Simulation summary

VNiPd14 (space group P4/mmm) by r2SCAN meta-GGA => V 3d contribution to N(E_F) in states per eV per V atom 1.49, Ni 3d contribution to N(E_F) in states per eV per Ni atom 1.28, Pd 4d contribution to N(E_F) in states per eV per Pd atom 0.98
V6NiAu (space group No. 200) by r2SCAN meta-GGA => V 3d contribution to N(E_F) in states per eV per V atom 1.08, Ni 3d contribution to N(E_F) in states per eV per Ni atom 0.60, Au 5d contribution to N(E_F) in states per eV per Au atom 0.17
Sr6Pd5 (space group No. 71) by r2SCAN meta-GGA => Sr 4d contribution to N(E_F) in states per eV per Sr atom 0.32, Pd 4d contribution to N(E_F) in states per eV per Pd atom 0.080
PtTi4S8 (space group No. 12) by r2SCAN meta-GGA => Pt 5d contribution to N(E_F) in states per eV per Pt atom 0.31, Ti 3d contribution to N(E_F) in states per eV per Ti atom 0.48, S 3p contribution to N(E_F) in states per eV per S atom 0.085
MgAu5Te (space group No. 123) by r2SCAN meta-GGA => Au 5d contribution to N(E_F) in states per eV per Au atom 0.11, Te 5s contribution to N(E_F) in states per eV per Te atom 0.012, Te 5p contribution to N(E_F) in states per eV per Te atom 0.97
TmPtSn (space group No. 189) by r2SCAN meta-GGA => Tm 5d contribution to N(E_F) in states per eV per Tm atom 0.34, Pt 5d contribution to N(E_F) in states per eV per Pt atom 0.14, Sn 5s contribution to N(E_F) in states per eV per Sn atom 0.026, Sn 5p contribution to N(E_F) in states per eV per Sn atom 0.18
Nb5Se8 (space group No. 12) by r2SCAN+rVV10 => Nb 4d contribution to N(E_F) in states per eV per Nb atom 0.54, Se 4p contribution to N(E_F) in states per eV per Se atom 0.10
ZnGaSnSb3 (space group No. 44) by r2SCAN+rVV10 => Zn 3d contribution to N(E_F) in states per eV per Zn atom 0.00, Ga 4s contribution to N(E_F) in states per eV per Ga atom 0.00, Ga 4p contribution to N(E_F) in states per eV per Ga atom 0.001, Sn 5s contribution to N(E_F) in states per eV per Sn atom 0.001, Sn 5p contribution to N(E_F) in states per eV per Sn atom 0.001, Sb 5s contribution to N(E_F) in states per eV per Sb atom 0.00
YAgAu (space group No. 107) by r2SCAN meta-GGA => Y 4d contribution to N(E_F) in states per eV per Y atom 0.58, Ag 4d contribution to N(E_F) in states per eV per Ag atom 0.019, Au 5d contribution to N(E_F) in states per eV per Au atom 0.036
Ba2MgPt4Ga3 (space group No. 115) by r2SCAN meta-GGA => Ba 5d contribution to N(E_F) in states per eV per Ba atom 0.46, Pt 5d contribution to N(E_F) in states per eV per Pt atom 0.30, Ga 4s contribution to N(E_F) in states per eV per Ga atom 0.097, Ga 4p contribution to N(E_F) in states per eV per Ga atom 0.49
TiGa2Al (space group No. 119) by r2SCAN meta-GGA => Ti 3d contribution to N(E_F) in states per eV per Ti atom 0.89, Ga 4s contribution to N(E_F) in states per eV per Ga atom 0.020, Ga 4p contribution to N(E_F) in states per eV per Ga atom 0.13, Al 3p contribution to N(E_F) in states per eV per Al atom 0.12
Sr3PdCu3 (space group C2/m) by r2SCAN meta-GGA => Sr 4d contribution to N(E_F) in states per eV per Sr atom 0.46, Pd 4d contribution to N(E_F) in states per eV per Pd atom 0.15, Cu 3d contribution to N(E_F) in states per eV per Cu atom 0.059